Relaxed structures from a DFT study of the reaction Hf-O + H2S → Hf-SH + H-O of one molecule with one Hf-O bond in amorphous HfO2

They can include metastable forms, forms that only their symmetry keeps from distorting, and reference structures, such as a clean host or a free molecule. Many lattices were held, and may come from another functional. Learned potentials proposed many of the starting structures, and made any amorphous part.

A cell of the film after the gas was taken out (36 Hf and 72 O atoms), relaxed in r2SCAN+rVV10:
108
Lattice="10.5653 0.1429 -0.1577 0.1421 10.8623 -0.1032 -0.16 -0.1012 11.0849" pbc="T T T"
Hf 7.552 8.963 0.029
O 4.53 1.279 0.138
O 4.281 3.883 0.244
Hf 10.583 6.364 0.323
Hf 1.505 9.311 0.339
O 8.456 10.783 0.345
O 6.867 2.471 0.49
O 0.336 0.216 0.719
Hf 5.354 5.874 0.835
O 10.421 4.297 1
O 6.183 7.723 1.012
Hf 2.315 4.168 1.241
Hf 8.417 3.6 1.332
Hf 4.336 10.537 1.305
O 3.525 6.092 1.513
O 0.431 8.099 1.467
O 6.276 10.174 1.65
Hf 5.233 2.656 1.835
O 9.283 1.922 2.032
O 2.285 10.211 2.036
O 6.454 4.427 2.052
O 9.528 6.263 2.068
O 8.293 8.885 2.131
Hf 7.981 0.252 2.384
O 3.796 1.327 2.484
Hf 0.565 0.947 2.584
O 1.55 5.582 2.569
O 3.718 3.922 2.723
O 1.35 2.86 2.808
O 6.764 1.755 2.926
O 5.413 6.454 3.039
O 4.379 9.149 3.03
Hf 9.88 7.95 3.068
Hf 6.318 8.456 3.09
O 8.605 4.159 3.328
O 9.899 10.708 3.342
Hf 0.058 4.55 3.514
Hf 3.467 5.796 3.594
O 7.755 7.053 3.855
Hf 6.834 5.154 4.011
O 1.198 8.618 4.092
Hf 2.804 9.826 4.141
O 7.296 10.384 4.14
O 1.736 0.75 4.239
Hf 3.052 2.406 4.204
O 5.005 2.807 4.232
O 0.074 6.236 4.631
O 2.391 4.4 4.85
O 4.297 0.414 4.895
Hf 6.274 1.429 4.923
O 3.059 7.259 5.145
O 9.531 8.476 5.105
O -0.008 3.496 5.305
O 5.106 5.445 5.262
O 5.965 8.092 5.289
Hf 9.168 10.554 5.315
O 8.298 1.599 5.56
O 6.741 3.439 5.653
O 8.173 5.424 5.676
Hf 1.055 7.477 5.835
Hf 7.86 7.492 5.923
Hf 8.812 3.543 6.207
O 2.887 2.255 6.342
O 2.636 9.955 6.28
Hf 4.574 7.247 6.524
O -0.053 0.337 6.56
Hf 1.552 3.917 6.684
O 7.951 9.525 6.678
Hf 3.918 0.444 6.864
O 5.881 0.859 6.955
Hf 5.62 4.417 7.061
O 1.311 5.922 7.233
O 6.291 6.348 7.416
O 0.553 8.686 7.386
O 3.85 5.306 7.461
O 10.293 3.709 7.603
O 5.084 9.302 7.624
O 8.877 7.069 7.691
Hf 1.256 10.655 7.863
O 7.526 4.131 8.082
O 3.27 7.703 8.138
Hf 6.864 10.314 8.149
O 2.918 0.701 8.655
O 5.108 3.033 8.701
O 2.179 3.742 8.705
Hf 10.037 8.231 8.821
O 7.63 1.157 8.916
Hf 2.556 5.923 9.008
O 0.217 1.363 9.07
Hf 7.763 6.028 9.128
O 8.58 9.63 9.211
Hf 4.65 8.374 9.52
O 6.575 7.618 9.57
O 0.486 9.826 9.609
Hf 6.923 2.879 9.659
O 9.627 5.275 9.72
Hf 0.2 3.377 9.776
Hf 3.432 2.337 9.876
O 5.954 9.935 10.005
Hf 9.359 0.583 10.072
O 4.215 6.42 10.139
O 1.053 7.4 10.089
O 8.988 2.678 10.429
O 8.895 7.449 10.534
O 6.958 4.855 10.637
O 1.497 5.076 10.675
O 3.342 9.236 10.898
O 1.751 2.501 11.004

A cell of the film with the gas or its products, at a minimum along the reaction's path (2 H, 36 Hf, 72 O and 1 S atoms), relaxed in r2SCAN+rVV10:
111
Lattice="10.7145 0.1973 -0.1359 0.1943 10.854 0.1814 -0.1322 0.1813 10.7208" pbc="T T T"
Hf 8.908 7.657 0.037
Hf 10.091 4.12 0.186
Hf 9.365 10.916 0.183
O 5.799 1.885 0.273
O 8.129 4.446 0.423
O 5.708 5.927 0.401
O 2.395 8.593 0.368
Hf 6.233 9.624 0.424
O 3.937 3.928 0.497
Hf 3.6 1.862 0.556
O 10.257 2.27 0.761
H 3.427 9.982 0.856
O 10.738 7.784 1.074
O 8.238 9.348 1.147
O 4.163 10.596 1.066
Hf 4.085 7.198 1.202
O 8.213 1.108 1.324
O 2.107 2.458 1.655
O 2.203 6.464 1.669
O 5.97 8.036 1.746
O 10.694 10.492 1.744
O 8.314 6.925 1.842
Hf 2.404 4.396 1.903
O 0.192 4.74 2.002
O 6.244 3.725 2.075
Hf 6.623 1.74 2.33
Hf 6.708 5.67 2.324
Hf 1.456 8.87 2.294
O 6.293 10.54 2.3
Hf 10.105 1.428 2.637
O 3.485 8.597 2.626
O 4.486 5.815 2.712
O 4.387 1.622 2.759
Hf 10.084 6.434 2.945
Hf 7.312 8.714 3.138
Hf 4.321 10.339 3.293
O 8.382 5.053 3.418
O 2.189 10.578 3.441
O 8.421 2.197 3.5
O 0.538 7.889 3.772
O 3.045 4.007 3.908
O 6.399 6.726 4.047
O 0.222 2.577 4.146
O 8.451 10.134 4.053
O 5.659 9.176 4.22
O 8.806 7.625 4.288
O 6.171 1.413 4.427
O 10.738 5.31 4.428
O 10.641 11.017 4.504
Hf 4.423 2.474 4.721
Hf 9.22 3.81 4.698
Hf 4.265 5.952 4.724
Hf 10.086 9.067 5.063
Hf 1.601 0.204 5.249
Hf 7.757 0.602 5.326
O 5.296 4.241 5.309
O 3.55 7.777 5.305
O 3.957 10.61 5.364
O 2.565 2.018 5.515
Hf 1.484 3.904 5.462
O 2.42 5.69 5.675
Hf 7.553 6.869 5.799
O 8.486 2.323 5.967
Hf 4.985 8.938 6.136
O 7.165 8.881 6.07
O 1.187 9.248 6.181
O 10.599 7.327 6.331
O 8.105 5.009 6.388
O 10.456 4.081 6.491
O 5.667 6.661 6.476
O 4.851 2.154 6.807
Hf 1.944 7.352 6.773
O 9.338 10.059 6.787
O 0.286 1.192 6.957
O 6.803 0.337 7.079
O 2.309 3.649 7.349
Hf 5.926 4.39 7.36
O 2.476 10.748 7.588
Hf 3.025 1.778 7.689
Hf 9.445 2.626 7.684
Hf 9.932 5.922 7.716
O 8.408 7.337 7.675
O 3.565 8.166 7.795
O 4.207 5.486 7.953
O 5.717 8.981 8.05
Hf 7.721 9.305 8.089
Hf 0.217 10.292 8.156
O 7.346 2.957 8.274
O 1.321 5.988 8.304
Hf 6.011 1.467 8.594
O 9.373 1.001 8.817
O 1.263 8.571 8.767
O 4.962 3.365 8.939
O 9.86 4.147 8.896
O 6.562 5.5 8.893
Hf 5.2 7.079 8.947
O 4.201 0.506 9
Hf 2.81 4.579 9.136
Hf 3.116 9.577 9.204
O 2.544 2.537 9.526
O 9.467 9.401 9.509
O 9.958 6.529 9.743
O 7.233 10.865 9.807
O 7.033 8.172 9.862
O 3.28 6.581 10.019
S 1.194 0.474 10.106
O 4.611 8.679 10.304
Hf 1.219 6.993 10.373
Hf 6.066 4.189 10.577
O 1.332 4.861 10.615
H 0.917 10.159 10.742

A cell of the film after the reaction (2 H, 36 Hf, 72 O and 1 S atoms), relaxed in r2SCAN+rVV10:
111
Lattice="10.7145 0.1973 -0.1359 0.1943 10.854 0.1814 -0.1322 0.1813 10.7208" pbc="T T T"
Hf 8.913 7.628 0.044
Hf 10.104 4.045 0.15
Hf 9.425 10.871 0.182
O 5.828 1.917 0.28
O 8.147 4.158 0.274
O 2.355 8.622 0.349
O 5.709 5.959 0.406
Hf 6.276 9.605 0.438
O 3.93 3.966 0.513
Hf 3.64 1.913 0.571
O 10.318 2.185 0.707
H 3.419 10.039 0.848
O 4.158 10.649 1.041
O 10.739 7.779 1.078
Hf 4.072 7.226 1.21
O 8.261 9.272 1.187
O 8.252 1.049 1.335
O 2.104 2.463 1.634
O 2.199 6.474 1.665
O 8.396 6.614 1.696
O 6.027 8.012 1.767
O 10.648 10.451 1.821
Hf 2.364 4.403 1.902
O 0.148 4.707 1.981
O 6.269 3.803 2.079
Hf 6.69 1.797 2.291
Hf 1.445 8.916 2.272
O 6.287 10.579 2.269
Hf 6.645 5.755 2.386
Hf 10.126 1.441 2.628
O 3.505 8.661 2.596
O 4.398 1.673 2.741
O 4.476 5.864 2.735
Hf 10.119 6.486 2.914
Hf 7.23 8.829 3.239
O 8.492 2.45 3.303
Hf 4.258 10.434 3.277
O 2.172 10.637 3.436
O 8.186 5.258 3.776
O 0.587 7.901 3.768
O 3.046 4.02 3.896
O 6.303 6.934 4.04
O 8.823 7.716 4.141
O 8.43 10.246 4.064
O 0.287 2.535 4.174
O 5.635 9.405 4.269
O 6.232 1.498 4.374
O 10.748 5.295 4.36
O 10.646 11.005 4.475
Hf 4.448 2.504 4.699
Hf 9.228 3.824 4.679
Hf 4.268 5.96 4.757
Hf 10.084 9.104 5.03
Hf 1.552 0.274 5.277
O 5.332 4.24 5.253
O 3.599 7.794 5.32
Hf 7.647 0.543 5.405
O 3.897 10.645 5.404
O 2.598 2.05 5.535
Hf 1.501 3.905 5.454
O 2.42 5.712 5.679
Hf 7.606 6.729 5.652
O 8.52 2.239 5.856
O 7.181 8.779 5.971
Hf 4.979 8.981 6.141
O 1.176 9.278 6.192
O 10.593 7.313 6.289
O 10.477 4.061 6.446
O 5.754 6.478 6.422
O 8.151 4.924 6.465
O 4.913 2.186 6.779
Hf 1.927 7.378 6.78
O 9.306 10.038 6.776
O 0.227 1.157 6.906
Hf 5.955 4.386 7.334
O 6.876 11.056 7.285
O 2.322 3.651 7.359
Hf 9.425 2.613 7.624
O 8.401 7.264 7.594
Hf 3.104 1.799 7.681
Hf 9.938 5.889 7.695
O 2.42 10.813 7.665
O 3.555 8.224 7.79
O 4.215 5.495 7.971
O 5.773 8.813 8.006
Hf 7.746 9.174 8.043
O 7.365 2.903 8.163
Hf 0.192 10.269 8.161
O 1.329 5.99 8.29
Hf 6.046 1.451 8.631
O 1.25 8.541 8.742
O 9.393 1.022 8.812
O 4.987 3.342 8.934
O 9.959 4.094 8.854
O 6.567 5.474 8.911
O 4.243 0.471 8.957
Hf 5.209 7.047 8.992
Hf 2.808 4.59 9.134
Hf 3.091 9.582 9.218
O 2.588 2.531 9.53
O 9.456 9.375 9.464
O 9.946 6.505 9.718
H 0.965 1.521 9.751
O 7.264 10.864 9.846
O 7.05 8.143 9.86
O 3.269 6.608 10.023
S 1.082 0.273 10.219
O 4.621 8.703 10.314
Hf 1.206 6.997 10.357
Hf 6.065 4.21 10.583
O 1.336 4.87 10.609

A cell of the film after the gas was taken out (36 Hf and 72 O atoms), relaxed in r2SCAN+rVV10:
108
Lattice="10.7145 0.1973 -0.1359 0.1943 10.854 0.1814 -0.1322 0.1813 10.7208" pbc="T T T"
Hf 9.962 4.065 0.034
Hf 9.002 7.638 0.037
Hf 9.425 10.965 0.079
O 8.039 3.786 0.175
O 5.775 1.891 0.398
O 10.25 2.164 0.364
O 2.295 8.456 0.44
O 5.721 5.954 0.501
Hf 6.461 9.492 0.497
Hf 3.565 1.834 0.636
O 3.826 3.891 0.635
O 3.987 10.645 0.845
O 10.782 7.691 1.129
O 8.447 9.307 1.059
Hf 4.06 7.095 1.3
O 8.391 0.95 1.451
O 8.479 6.38 1.517
O 0.308 10.41 1.465
O 1.867 2.238 1.685
O 2.221 6.271 1.688
O 10.751 4.781 1.796
Hf 2.154 4.25 1.921
O 6.22 8.001 1.958
O 6.329 3.874 2.156
Hf 10.413 1.602 2.342
Hf 6.838 1.872 2.263
Hf 1.456 8.943 2.259
O 6.321 10.532 2.298
Hf 6.688 5.859 2.47
O 3.501 8.557 2.641
O 4.367 1.64 2.763
O 4.58 5.942 2.89
Hf 10.096 6.503 2.887
Hf 4.243 10.43 2.911
O 8.768 2.678 3.039
O 2.32 10.641 3.459
O 0.551 7.945 3.748
Hf 6.946 8.974 3.695
O 3.01 4.003 3.806
O 8.24 5.37 3.855
O 8.773 7.805 4.033
O 10.659 10.896 4.044
O 0.451 2.387 4.205
O 6.266 7.014 4.191
O 8.314 10.365 4.195
O 6.384 1.773 4.322
O 0.15 5.054 4.382
Hf 9.344 3.832 4.607
O 5.33 9.938 4.569
Hf 4.48 2.594 4.654
Hf 4.395 6.132 4.915
Hf 10.025 9.179 4.963
Hf 1.369 0.478 5.086
O 5.301 4.294 5.257
O 2.656 2.089 5.411
Hf 1.637 3.959 5.449
Hf 7.545 0.648 5.504
O 3.719 7.951 5.586
O 8.833 2.12 5.681
O 2.507 5.791 5.723
Hf 7.663 6.671 5.677
O 7.161 8.729 5.875
O 10.657 7.338 6.237
O 1.055 9.432 6.267
O 10.591 4.035 6.383
O 8.299 4.858 6.441
O 3.282 10.746 6.44
O 5.902 6.273 6.507
Hf 4.768 9.401 6.526
O 9.224 10.173 6.735
O 4.833 2.224 6.785
O 0.581 1.168 6.898
Hf 1.962 7.462 6.87
O 6.579 10.871 7.197
Hf 5.957 4.309 7.345
O 2.33 3.534 7.373
Hf 9.509 2.588 7.54
O 8.475 7.271 7.545
Hf 2.755 1.518 7.621
Hf 10.013 5.875 7.633
O 7.395 2.628 7.836
O 4.216 5.443 8.002
O 3.502 8.391 8.016
O 5.847 8.535 7.986
Hf 7.748 9.127 7.989
Hf 0.217 10.115 8.164
O 1.376 5.929 8.259
Hf 5.885 1.417 8.559
O 4.218 0.242 8.667
O 9.852 4.109 8.747
O 9.639 1.02 8.762
O 1.193 8.411 8.818
O 5.089 3.311 9.011
O 6.573 5.384 8.982
O 1.832 10.977 9.038
Hf 2.829 4.444 9.128
Hf 5.227 6.949 9.086
O 9.482 9.4 9.366
O 2.703 2.382 9.537
Hf 3.097 9.577 9.626
O 9.966 6.459 9.682
O 7.239 10.9 9.792
O 7.125 8.112 9.881
O 3.288 6.504 10.07
Hf 1.242 6.859 10.359
O 1.292 4.73 10.546
O 4.735 8.585 10.485
Hf 5.98 4.177 10.687
